First-principles data

formula; symmetry; system; measured; method; remark; work function Φ [eV]
Nb2SnS (niobium tin sulfide); No. 44; (010) slab, film 5.3 angstroms in thickness; -; PBEsol; -; 4.28
Cu-Sn compound Cu3Sn; No. 194; (0001) slab, film 6.5 angstroms in thickness; -; PBEsol+D3; -; 4.63
Co; -; (110) thin film, with a thickness of about 9 Å; -; PBE; -; 4.47
TiNbGe2Si2(100); No. 5; film 6.5 angstroms in thickness; -; PBEsol; -; 4.34
BiTaSe4; -; sheet; -; WC; -; 5.54
CoNiAl2; Pmm2; (110) surface, 6.5 Å film; -; PBE; -; 4.55
MgMnZn2Cl8; -; Cu substituting for Zn in a sheet, 1 in 6; -; PBEsol; -; 6.39
Pt2Ni3; C2/m; (001) surface, 12.4 Å film; -; PBEsol; -; 4.89
TaW; Cmme; (010) surface, 11.5 Å film; -; r²SCAN+rVV10; -; 5.03
ordered FeS0.5Se0.5; No. 99; 2D sheet, 1-layer; -; rev-vdW-DF2; doubtful; 4.96
Si2CGe(11-20); No. 160; film 6.8 angstroms in thickness; -; PBEsol; -; 4.52
TiAl3-type Pd3In(100); No. 139; film 4.1 angstroms in thickness; -; PBEsol; -; 4.82
TiVCo2Si2 (titanium vanadium cobalt silicide); No. 11; (010) slab, film 5.5 angstroms in thickness; -; WC; -; 4.45
NbW2CN2(100); No. 5; film 6.1 angstroms in thickness; -; r2SCAN; -; 3.37
C54 TiSi2(001); No. 70; film 6.4 angstroms in thickness; TiSi2 (Fddd): work function = 3.95 eV; PBEsol; -; 3.68
Fe; -; (0001) film, about 10 Å thick; -; r2SCAN; doubtful; 5.24